crystal & symmetry & functional & remark & result \\
\hline
monolayer GeSe on Cd(0001) & - & r²SCAN+rVV10 & - & work of adhesion W_adh for rigid separation 0.540 J/m^2; out-of-plane spacing between the 2D layer and the electrode 3.19 Å; work function Φ of the contact 3.90 eV; vacuum-level shift ΔE_vac upon sheet adsorption 0.160 eV \\
P6_3mc BeO (10-10) grown on Fm-3m BaS (100), fit 2 & - & r²SCAN+rVV10 with HSE06 band edges & - & VBO (BeO relative to BaS) -2.34 eV; CBO (BeO relative to BaS) 4.19 eV \\
Fd-3m MgSc2S4 (110) grown on Cmcm Ta3N5 (001) & - & r²SCAN+rVV10 with HSE06 band edges & - & VBO (MgSc2S4 relative to Ta3N5) -0.582 eV; CBO (MgSc2S4 relative to Ta3N5) -0.209 eV \\
R-3m Bi4Se3(0001) on Cmcm CaAg(001) & - & r²SCAN+rVV10 & - & work per unit area to separate the interface into two free surfaces 1.75 J/m^2; shortest interatomic distance across the interface 2.65 Å; ΔΦ (Bi4Se3 relative to CaAg) 1.88 eV \\
InGaSb (In fraction 0.0625)/InGaSb (In fraction 0.125) heterostructure, pseudomorphic on GaSb(001) & - & HSE06 + spin-orbit coupling & - & CBO (In0.125Ga0.875Sb relative to In0.0625Ga0.9375Sb) -0.0197 eV; VBO (In0.0625Ga0.9375Sb relative to In0.125Ga0.875Sb) -0.0267 eV; calculated bandgap of In0.0625Ga0.9375Sb 0.499 eV; calculated bandgap of In0.125Ga0.875Sb 0.453 eV \\
P4/nmm SnO (001) with a Fm-3m Al (100) overlayer & - & r²SCAN+rVV10 & - & shortest interatomic distance across the interface 2.77 Å; interfacial dipole 0.446 eV \\
amorphous Ge0.5Nb0.5O1.93N0.21 on 4H-SiC & - & dielectric-dependent PBE0 & a learned potential made the glass & calculated gate dielectric bandgap 5.50 eV \\
Pm-3m KHgF3 (100) with a Fm-3m Au (100) overlayer & - & r²SCAN+rVV10 & - & shortest interatomic distance across the interface 2.25 Å; interfacial dipole -0.553 eV \\
a-Al0.9Mg0.1O1.45/GaN interface & - & r²SCAN with hybrid band edges & a learned potential made the glass & VBO (GaN relative to Al0.9Mg0.1O1.45) 1.58 eV \\
Fd-3m C (100) with a P-6m2 MoP (10-10) overlayer & - & r²SCAN+rVV10 with HSE06 band edges & this method failed a lab check: a barrier's change between two metals on one substrate & barrier height ΦBn 4.00 eV; barrier height ΦBp 1.30 eV \\
I4/mmm In(110) on I41/amd TiO2(112) & - & r²SCAN+rVV10 & this method failed a lab check: work of separation & work per unit area to separate the interface into two free surfaces 0.627 J/m^2 \\
F-43m GaP (110) with a Cmce CoGe2 (201) overlayer & - & r²SCAN+rVV10 & this method failed a lab check: work of separation & work per unit area to separate the interface into two free surfaces 1.31 J/m^2 \\
Ti6InSb & Pm-3 & r²SCAN & - & net magnetic moment μ 0.87 Bohr magnetons per atom \\
F-43m GaP(110) on P213 RuSi(110) & - & r²SCAN+rVV10 with HSE06 band edges & - & VBO (GaP relative to RuSi) -0.981 eV; CBO (GaP relative to RuSi) 0.536 eV \\
Fm-3m SrO (100) with a Fm-3m BaTe (100) overlayer, fit 2 & - & r²SCAN+rVV10 & - & work per unit area to separate the interface into two free surfaces 0.387 J/m^2; shortest interatomic distance across the interface 2.59 Å; interfacial dipole 0.695 eV \\
LaSi/InP (110) & - & r²SCAN with HSE06 band edges & this method failed a lab check: a barrier's change between two contacts on one III–V crystal; this method failed a lab check: a barrier's change between two nitrides or other such compounds on Si or Ge & barrier height ΦBn 0.172 eV; barrier height ΦBp 1.16 eV \\
R-3m NaTmS2 (10-14) grown on Fd-3m Si (110), fit 3 & - & r²SCAN+rVV10 with HSE06 band edges & 4f levels left out & VBO (NaTmS2 relative to Si) -2.02 eV; CBO (NaTmS2 relative to Si) 0.0276 eV \\
Immm LiC (112) grown on P-3m1 Ag2BaS2 (0001) & - & r²SCAN+rVV10 with HSE06 band edges & - & VBO (LiC relative to Ag2BaS2) -1.80 eV; CBO (LiC relative to Ag2BaS2) 0.856 eV \\
Pnnm PtO2 (110) with a Pm-3m SrTl (100) overlayer & - & r²SCAN+rVV10 & this method failed a lab check: work of separation & work per unit area to separate the interface into two free surfaces 3.87 J/m^2 \\
Fm-3m Li3Sb (100) with a Pnma Ni2Si (100) overlayer & - & r²SCAN+rVV10 & this method failed a lab check: work of separation & work per unit area to separate the interface into two free surfaces 2.00 J/m^2 \\
tetragonal TaTiC2 & I4_1/amd & r²SCAN & - & mean atomic volume 10.6 Å³/atom \\
R-3m TlSbTe2 (10-14) grown on P4mm BaTiO3 (100) & - & r²SCAN+rVV10 with HSE06 band edges & - & VBO (TlSbTe2 relative to BaTiO3) 3.05 eV; CBO (TlSbTe2 relative to BaTiO3) -0.118 eV \\
R-3m RbLaS2 (0001) with a Fm-3m Al (111) overlayer & - & r²SCAN+rVV10 & this method failed a lab check: work of separation & work per unit area to separate the interface into two free surfaces 0.205 J/m^2 \\
Pnma GdGaO3 (110) with a P6_3/mmc Ru (0001) overlayer & - & r²SCAN+rVV10 with HSE06 band edges & this method failed a lab check: a barrier's change between two metals on one substrate; 4f levels left out & barrier height ΦBn 2.84 eV; barrier height ΦBp 2.98 eV \\